ZrTa2 (I4/mmm), uniaxial strain ∥ [001]: -3%
functional: DFT-LDA
calculated band gap: 0.00 eV

SnGeSi10 (Cm)
functional: GGA-PBEsol
shortest distance from Si to its first shell of neighbours: 2.343 Å
longest distance from Si to its first shell of neighbours: 2.546 Å